DFT results

[PET-OMAD-S (machine-learned potential)] MgZnAl (F-43m) (remark: without LO-TO splitting): highest zone-center phonon frequency = 242 cm⁻¹
[HLE16] LiCu2VSe2S2 (P2): mean electron effective mass = 3.29 electron masses
[TM] SnHgS2 (P-3m1): formation energy = -0.37 eV per atom
[MACE-MPA-0 (machine-learned potential)] Cu6SiO8 (F-43m): shear modulus (Hill average) = 3.94 GPa, Young's modulus (Hill average) = 11.48 GPa, elastic constant C11 = 46.69 GPa, elastic constant C12 = 44.47 GPa, elastic constant C44 = 8.52 GPa, Poisson's ratio (Hill average) = 0.458
[r2SCAN meta-GGA] NaHf2N3 (P-3m1): lattice constant a = 3.230 Å, lattice constant c = 8.289 Å, density = 9.357 g/cm³, mean distance to the nearest neighbour = 2.218 Å
[DFT (PBEsol)] BaSrAuAg (F-43m): formation energy = -0.43 eV per atom
[r2SCAN meta-GGA] HfZrInGa (P4mm): resistivity at 300 K = 18.9 μΩ cm
[HSE06+BSE] Mg2PN3 (Cmc21), -1% biaxial strain in the (100) plane: binding energy of the lowest direct exciton = 0.567 eV, refractive index at 589 nm with excitons = 2.117